BeSiN₂ (Pmc2₁) was studied in hybrid DFT (HSE06), where its calculated band gap equals 6.39 eV.
La2Au2Cd (P4/mbm) was studied in DFT (r2SCAN), where its shear modulus equals 22 GPa and its Young's modulus equals 60 GPa.
Within DFT (PBE), MgTi2VO6 (R3) is found to have a largest atomic moment of 1.67 μB, a magnetisation of 0.00 T and a lead of parallel spins over the best other order of -23.8 meV per magnetic atom.
Within DFT (r2SCAN), Li₅CN₃ (Cm) is found to have a volume of 8.1 Å³/atom.
Within r2SCAN+U, Ag2MnF6 (P-31m) is found to have a formation energy of -2.01 eV/atom.
Within r2SCAN+U, VReF₆ (P4/mmm) is found to have a largest atomic moment of 2.06 μB, a magnetisation of 0.00 T and a lead of parallel spins over the best other order of -173 meV per magnetic atom.
Within DFT (r2SCAN), Gd₂ThSi₆ (P6/mmm) is found to have a bulk modulus of 97 GPa.
Na₂PbCdS₄ (I4̄) was studied in DFT (r2SCAN), where its net magnetic moment equals 0.00 μB/atom.
Within r2SCAN+U, Cs₂VF₆ (Cmcm) is found to have a formation energy of -3.18 eV/atom.
Li₄Mn₅O₁₂ (C2) was studied in r2SCAN+U (remark: the magnetic order is undecided), where its largest atomic moment equals 2.68 μB and its magnetisation equals 0.89 T.
Within DFT (PBE), NaGaTe2 (I-42d) is found to have a density of 4.11 g/cm³, an energy above competing phases of -3 meV/atom and a cohesive energy of 2.73 eV/atom.
Within PBEsol, harmonic, Ni₃Tl₂S₂ (R3̄m) (element: Ni) is found to have a lowest optical phonon at Γ (negative if imaginary) by PBEsol of 57 cm⁻¹, a highest phonon at Γ without the LO shift by PBEsol of 394 cm⁻¹, a lowest phonon among the waves that double the cell (negative if imaginary) by PBEsol of 42 cm⁻¹, a most imaginary phonon (negative, or 0 if there is none) by PBEsol of 0 cm⁻¹, a top of the phonon spectrum by PBEsol of 403 cm⁻¹ and a mean phonon frequency by PBEsol of 177 cm⁻¹.
Within HSE06+D3, Sr₂Cd₃I₁₀ (R3̄m) is found to have a volume of 37.2 Å³/atom.
YNiMn₂O₆ (Pc) was studied in DFT (r2SCAN), where its net magnetic moment equals 0.50 μB/atom.
Within DFT (r2SCAN), KFeP (P4/nmm) is found to have a volume of 26.9 Å³/atom.
Li2ZnB2O5 (P1) was studied in hybrid DFT (HSE06), where its calculated least direct gap equals 5.74 eV.
Within DFT (r2SCAN), LiTi₅Sb₃ (P6₃/mcm) is found to have a calculated band gap of 0.00 eV.
K₄RuO₄ (I4/m) was studied in DFT (r2SCAN), where its volume equals 18.1 Å³/atom.
Within DFT (r2SCAN), Ni₃Bi₂S₂ (Cmcm) (NSP calculation) is found to have a density of 8.48 g/cm³, a cohesive energy of 3.79 eV/atom and a states at Fermi level of 0.39 per eV per atom. In experiments on Ni3Bi2S2 (parkerite, Pmc21), the density is 8.4 g/cm³.
Within r2SCAN+rVV10, Na₂SrHgP₂ (Pmc2₁) is found to have a net magnetic moment of 0.00 μB/atom.
Li₁₁Mn₂Rh₄Ir₃O₂₀ (P1̄) was studied in r2SCAN+U, where its volume equals 9.3 Å³/atom.
KAgPd2F6 (Pmn21) was studied in DFT (r2SCAN), where its net magnetic moment equals 0.00 μB/atom.
Cs2PdBiAs (Ama2) was studied in hybrid DFT (HSE06), where its calculated least direct gap equals 1.45 eV.
Within DFT (r2SCAN), KYbF₃ (Pm3̄m) is found to have a density of 4.86 g/cm³, an energy above competing phases of 85 meV/atom and a cohesive energy of 4.64 eV/atom.